benzaldehyde adsorbed on amorphous SiO2 with 4.1 F per nm², coverage 0.69 per nm², intact by RPBE-D3//r2SCAN+rVV10 (remark: not checked against measurements; one small patch, and a learned potential made the glass; the surface is metastable, as it has a lower form) => binding energy to the surface (negative if bound) -0.60 eV